First-principles data

hydroxylated α-cristobalite SiO2(101) (4.9 OH/nm², single silanols), etch step (*O)SiF3 + SF4(g) → *OSF3 + SiF4(g) (SF4 breaking the last Si-O back bond; once the site has reacted with 2 HF), simulation box with 1.63 nm² in-plane area by HSE06-D3(BJ)//r2SCAN+rVV10 (remark: not checked against measurements) -> adsorption energy before reaction (negative if bound) -0.48 eV, reaction energy (from the separated reactants to the separated products) 0.20 eV, reaction energy (from the separated reactants to the separated products, at the best site found) -0.23 eV, reaction energy (from the separated reactants to the adsorbed products, before desorption) -0.03 eV
otherwise H-covered Si(001)-2×1, reaction SiHCl3(g) → SiHCl2* + Cl* (dissociative adsorption) at the two atoms of one dimer (bare Si and bare Si), 2.36 nm² cell by rev-vdW-DF2//r2SCAN+rVV10 (remark: not checked against measurements) -> adsorption energy before reaction (negative if bound) -0.38 eV, reaction energy (from the separated reactants to the product) -2.28 eV